Calculated properties

We ran rev-vdW-DF2 on AlClI2 adsorbed on Al/Ni-terminated NiAl(110) (remark: a pose with a barely broken bond is lower; some starts fell apart, so it may be short-lived) and found that its adsorption zero-point energy difference, adsorbed minus free state is 0.01 eV, its net QTAIM charge on the adsorbate is -0.03 e, its work function change upon adsorption at one adsorbate per 0.94 nm² is 0.15 eV and its highest harmonic wavenumber of the adsorbate is 416 cm-1.

We ran rev-vdW-DF2 on Al(N(CH3)2)2Cp adsorbed on Al-terminated Al3Ti(110) and found that its adsorption zero-point energy difference, adsorbed minus free state is 0.07 eV, its net QTAIM charge on the adsorbate is -1.18 e, its work function change upon adsorption at one adsorbate per 1.87 nm² is -0.66 eV and its highest harmonic wavenumber of the adsorbate is 3160 cm-1.

When CHCCHCHCHO adsorbed on the Mo (110) facet is calculated with rev-vdW-DF2, the adsorption zero-point energy difference, adsorbed minus free state is 0 eV, the net QTAIM charge on the adsorbate is -2.10 e, the work function change upon adsorption at one adsorbate per 1.12 nm² is -0.55 eV and the highest harmonic wavenumber of the adsorbate is 3076 cm-1.

We ran rev-vdW-DF2 on MoO2 on the Mo/Si-terminated (110) surface of tetragonal MoSi2 and found that its adsorption zero-point energy difference, adsorbed minus free state is 0.04 eV, its net QTAIM charge on the adsorbate is -1.07 e, its work function change upon adsorption at one adsorbate per 1.25 nm² is 0.28 eV and its highest harmonic wavenumber of the adsorbate is 670 cm-1.

When AlH3 on Al-terminated gamma-TiAl(110) is calculated with rev-vdW-DF2, the adsorption zero-point energy difference, adsorbed minus free state is 0.06 eV, the net QTAIM charge on the adsorbate is -1.21 e, the work function change upon adsorption at one adsorbate per 1.37 nm² is 0.14 eV and the highest harmonic wavenumber of the adsorbate is 1831 cm-1.

We ran rev-vdW-DF2 on CH2CCH2 on Al-terminated RuAl(100) and found that its adsorption zero-point energy difference, adsorbed minus free state is 0.04 eV, its net QTAIM charge on the adsorbate is -1.58 e, its work function change upon adsorption at one adsorbate per 1.07 nm² is 0.32 eV and its highest harmonic wavenumber of the adsorbate is 2991 cm-1.

When the CH2CCHC(CH2)OH–ScSi(010) adsorption system (scandium/silicon surface termination, Miller indices in the c < a < b setting) is calculated with rev-vdW-DF2, the adsorption zero-point energy difference, adsorbed minus free state is -0.03 eV, the net QTAIM charge on the adsorbate is -1.36 e, the work function change upon adsorption at one adsorbate per 1.16 nm² is 0.42 eV and the highest harmonic wavenumber of the adsorbate is 3326 cm-1.

We ran rev-vdW-DF2 on 1,3-CHD(ads) on Ru(0001) (chd: 1,3-cyclohexadiene) and found that its adsorption zero-point energy difference, adsorbed minus free state is -0.04 eV, its net QTAIM charge on the adsorbate is -0.30 e, its work function change upon adsorption at one adsorbate per 1.02 nm² is -1.09 eV and its highest harmonic wavenumber of the adsorbate is 3047 cm-1.

We ran rev-vdW-DF2 on Cl adatom on the Si-terminated (110) surface of Mo5Si3 and found that its adsorption zero-point energy difference, adsorbed minus free state is 0.03 eV, its net QTAIM charge on the adsorbate is -0.55 e, its work function change upon adsorption at one adsorbate per 1.01 nm² is 0.06 eV and its highest harmonic wavenumber of the adsorbate is 268 cm-1.

When CH3CHCH2 adsorbed on the W (110) facet is calculated with rev-vdW-DF2, the adsorption zero-point energy difference, adsorbed minus free state is -0.05 eV, the net QTAIM charge on the adsorbate is -0.82 e, the work function change upon adsorption at one adsorbate per 1.14 nm² is -0.52 eV and the highest harmonic wavenumber of the adsorbate is 3007 cm-1.

We ran rev-vdW-DF2 on Cu(hfac)(vtms) adsorbed on Cu(111) (hfac: hexafluoroacetylacetonate, vtms: vinyltrimethylsilane, SiC5H12) and found that its adsorption zero-point energy difference, adsorbed minus free state is -0.04 eV, its net QTAIM charge on the adsorbate is -0.30 e, its work function change upon adsorption at one adsorbate per 1.41 nm² is -0.18 eV and its highest harmonic wavenumber of the adsorbate is 3129 cm-1.

When Ti(N(CH3)2)4 adsorbed on Si-terminated TiSi(210) (axes b < c < a) is calculated with rev-vdW-DF2 (remark: some starts fell apart, so it may be short-lived), the adsorption zero-point energy difference, adsorbed minus free state is 0.1 eV, the net QTAIM charge on the adsorbate is -0.20 e, the work function change upon adsorption at one adsorbate per 1.95 nm² is -0.94 eV and the highest harmonic wavenumber of the adsorbate is 3031 cm-1.

We ran rev-vdW-DF2 on NO adsorbed on Al/Sc-terminated Al3Sc(111) and found that its adsorption zero-point energy difference, adsorbed minus free state is 0.05 eV, its net QTAIM charge on the adsorbate is -1.98 e, its work function change upon adsorption at one adsorbate per 1.16 nm² is 0.33 eV and its highest harmonic wavenumber of the adsorbate is 873 cm-1.

When CH2NH/RuSi(110) (CsCl-type, Ru/Si-terminated) is calculated with rev-vdW-DF2, the adsorption zero-point energy difference, adsorbed minus free state is 0.08 eV, the net QTAIM charge on the adsorbate is -0.85 e, the work function change upon adsorption at one adsorbate per 0.97 nm² is -0.48 eV and the highest harmonic wavenumber of the adsorbate is 3286 cm-1.

We ran rev-vdW-DF2 on SiHCl3 adsorbed on Si-terminated TiSi2(111) (Strukturbericht C54) (remark: an adsorbed state has a lower form, perhaps behind a barrier; a pose with a barely broken bond is lower; some starts fell apart, so it may be short-lived) and found that its adsorption zero-point energy difference, adsorbed minus free state is 0.02 eV, its net QTAIM charge on the adsorbate is -0.05 e, its work function change upon adsorption at one adsorbate per 1.36 nm² is -0.27 eV and its highest harmonic wavenumber of the adsorbate is 2233 cm-1.

We ran rev-vdW-DF2 on CH3NCH2 adsorbed on the Ni (111) facet and found that its adsorption zero-point energy difference, adsorbed minus free state is 0.02 eV, its net QTAIM charge on the adsorbate is -0.40 e, its work function change upon adsorption at one adsorbate per 0.85 nm² is -0.73 eV and its highest harmonic wavenumber of the adsorbate is 2975 cm-1.

When ZrI3 adsorbed on Si-terminated ZrSi2(021) (axes c < a < b) is calculated with rev-vdW-DF2, the adsorption zero-point energy difference, adsorbed minus free state is 0.02 eV, the net QTAIM charge on the adsorbate is 0.02 e, the work function change upon adsorption at one adsorbate per 0.92 nm² is 0.06 eV and the highest harmonic wavenumber of the adsorbate is 204 cm-1.

When Al(C2H5)Cl2 on Al-terminated Al3Ta(110) is calculated with rev-vdW-DF2, the adsorption zero-point energy difference, adsorbed minus free state is 0 eV, the net QTAIM charge on the adsorbate is -0.92 e, the work function change upon adsorption at one adsorbate per 1.4 nm² is 0.28 eV and the highest harmonic wavenumber of the adsorbate is 2965 cm-1.

We ran rev-vdW-DF2 on SiCl2 adsorbed on Si-terminated PtSi(011) (axes b < a < c) and found that its adsorption zero-point energy difference, adsorbed minus free state is 0.05 eV, its net QTAIM charge on the adsorbate is 0.15 e, its work function change upon adsorption at one adsorbate per 1.58 nm² is 0.24 eV and its highest harmonic wavenumber of the adsorbate is 489 cm-1.

When NH3 adsorbed on Al/Ir-terminated IrAl(110) is calculated with rev-vdW-DF2, the adsorption zero-point energy difference, adsorbed minus free state is 0.12 eV, the net QTAIM charge on the adsorbate is 0.17 e, the work function change upon adsorption at one adsorbate per 1.02 nm² is -0.93 eV and the highest harmonic wavenumber of the adsorbate is 3442 cm-1.

We ran rev-vdW-DF2 on CH3F on Si-terminated TaSi2(10-12) and found that its adsorption zero-point energy difference, adsorbed minus free state is 0.02 eV, its net QTAIM charge on the adsorbate is -0.04 e, its work function change upon adsorption at one adsorbate per 1.53 nm² is -0.18 eV and its highest harmonic wavenumber of the adsorbate is 3033 cm-1.

When c-C(CH3)CH2CH2CH2CH/Ir(211) is calculated with rev-vdW-DF2, the adsorption zero-point energy difference, adsorbed minus free state is -0.03 eV, the net QTAIM charge on the adsorbate is -0.06 e, the work function change upon adsorption at one adsorbate per 1.09 nm² is -0.83 eV and the highest harmonic wavenumber of the adsorbate is 3003 cm-1.

We ran rev-vdW-DF2 on cyclo[CH(SiI3)CHCHCHCH] adsorbed on Ni/Si-terminated NiSi(010) (axes b < a < c) and found that its adsorption zero-point energy difference, adsorbed minus free state is 0 eV, its net QTAIM charge on the adsorbate is -1.27 e, its work function change upon adsorption at one adsorbate per 1.16 nm² is -0.59 eV and its highest harmonic wavenumber of the adsorbate is 3102 cm-1.

We ran rev-vdW-DF2 on Rh(acac)3 on Rh(111) (acac: acetylacetonate) and found that its adsorption zero-point energy difference, adsorbed minus free state is -0.1 eV, its net QTAIM charge on the adsorbate is -0.72 e, its work function change upon adsorption at one adsorbate per 1.57 nm² is -1.50 eV and its highest harmonic wavenumber of the adsorbate is 3113 cm-1.